{"compound": "Li2Si2O5", "space_group": "Ccc2", "method": "HSE06 hybrid DFT", "net magnetic moment μ [μB/atom]": 0.0}
{"compound": "BaRh2Ga2", "space_group": "Fddd", "method": "r2SCAN meta-GGA", "remark": "only rough, in a semimetal", "principal plasma energy ratio ħω_p,mid/ħω_p,max": 0.86}
{"compound": "InK2NaSb2", "space_group": "Cmce, #64", "method": "r2SCAN meta-GGA", "enthalpy of formation [eV per atom]": -0.6}
{"compound": "BiGeLa (021)", "space_group": "Cmcm, #63", "method": "r2SCAN+rVV10", "surface formation energy [J/m^2]": 0.8}
{"compound": "NaHf3N4", "space_group": "P63/mmc", "method": "r2SCAN meta-GGA", "signed spin polarisation of the current (majority +, minority −) [%]": 0.00, "lowest Drude plasma frequency in any crystal direction [eV]": 0.75, "ω_p (maximum over directions) [eV]": 4.07, "ρ_0λ [10⁻¹⁶ Ω m²]": 26.1, "resistivity–mean free path product along the most favorable axis [10⁻¹⁶ Ω m²]": 17.7, "(ρλ)_max (worst axis) [10⁻¹⁶ Ω m²]": 519.7}
{"compound": "BiGaTe", "space_group": "Pnma, #62", "method": "r2SCAN+rVV10", "enthalpy of formation [eV per atom]": -0.3}
{"compound": "chalcopyrite As2BeGe", "method": "HSE06 hybrid DFT", "p-type Fermi surface complexity factor calculated with the HSE06 hybrid functional": 1.3, "m_h* in the lightest direction (HSE06) [m_0]": 0.34, "m_h* in the heaviest direction (HSE06) [m_0]": 0.37, "minimum vertical separation between the two highest valence bands near the VBM (HSE06) [eV]": 0.03, "assured HSE06 complexity factor for holes": 1.3, "assured hole density-of-states effective mass (HSE06) [m_0]": 0.41}
{"compound": "Mg3SSe2", "space_group": "Cc, #9", "method": "r2SCAN+rVV10", "enthalpy of formation [eV per atom]": -1.5}